First-principles data

r2SCAN on r2SCAN+rVV10 geometries gives an O atom (in C7H12NOZr; bonded to H and Zr; accepting an H bond from O, donating an H bond to O) of the adsorbed product of the step O-Zr(C5H5)(NMe2)2* + H2O → O-Zr(C5H5)(NMe2)(OH)* + HNMe2 (earlier: ZrCp(NMe2)3 binds at O-H and loses NMe2 as HNMe2) on (101) surface of α-cristobalite SiO2 with a single-silanol density of 4.9 nm⁻² (coverage 0.61 per nm²) (remark: the product may have lower forms) a Bader atomic charge q(O) in the electronic ground state of -1.30 e, a Bader charge of O with the core hole (hole charge included) of -0.97 e and a Bader electrons gained by the adsorbate upon core-hole creation (overestimates the charge transfer) of 0.14.
r2SCAN on r2SCAN+rVV10 geometries gives an O atom (in AlClHO; bonded to H and Al; accepting an H bond from O) of the adsorbed product of the step O-AlCl2* + H2O → O-AlCl(OH)* + HCl (earlier: AlCl3 monomer binds at O-H and loses Cl as HCl) on hydroxylated α-Al2O3(0001) slab carrying 15.3 bridging OH groups per square nanometer of surface (coverage 0.73 per nm²) (remark: the product may have lower forms) a Bader atomic charge q(O) in the electronic ground state of -1.46 e, a Bader charge of O with the core hole (hole charge included) of -0.87 e and a Bader electrons gained by the adsorbate upon core-hole creation (overestimates the charge transfer) of 0.14.